Simulation summary

Calculations on Fm-3m Th(111) on Fm-3m Rh(111) with r²SCAN+rVV10 yield an interface separation energy of 4.98 J/m2, a shortest interatomic distance across the interface of 2.47 Å and a contact potential of -1.60 eV.
Calculations on Fm-3m Co(111) on Fm-3m K2Se(111) with r²SCAN+rVV10 (remark: this method failed a lab check: work of separation) yield an interface separation energy of 0.57 J/m2.